Calculated properties

Within PBEsol ΔSCF on r2SCAN+rVV10 geometries, an O atom (bonded to V; accepting an H bond from O) of intact adsorbed VOCl3 on OH-terminated α-cristobalite SiO2(101) bearing 4.9 single Si–OH groups per square nanometer (adsorbate coverage of 0.61 per nm²) (remark: not checked against measurements) is found to have a chemical shift ΔEb of the oxygen 1s binding energy relative to oxygen bonded to vanadium in VOCl3 vapour of -0.94 eV.
A hydroxyl's O at interstitial H (charge -1; with two electrons trapped on metals) in amorphous InGaZnO4 was studied in r2SCAN ΔSCF (remark: a learned potential made the glass; without the cell's charged background, about 0.2 eV higher per unit of positive charge; some sites may ionize in a larger cell; some sites aren't minima in HSE06; most sites include a lasting rearrangement of the glass; most sites are probably less stable than at charge +1), where its mean O 1s binding-energy shift of the 3 sites coordinated by 1 Ga and 2 Zn, referenced to the mean for O in the defect-free film equals 1.29 eV, its mean O 1s binding-energy shift of the 5 sites coordinated by 2 In and 1 Zn, referenced to the mean for O in the defect-free film equals 0.84 eV, its mean O 1s binding-energy shift of the 11 sites coordinated by 1 In and 1 Ga, referenced to the mean for O in the defect-free film equals 1.21 eV, its O 1s BE shift vs. the defect-free film's O mean (average of the 5 sites with 1 In, 1 Ga, and 1 Zn nearest neighbors) equals 1.15 eV, its mean O 1s binding-energy shift of the 3 sites coordinated by 1 In and 1 Zn, referenced to the mean for O in the defect-free film equals 0.56 eV and its mean O 1s binding-energy shift of the 14 sites coordinated by 1 In and 2 Zn, referenced to the mean for O in the defect-free film equals 1.15 eV.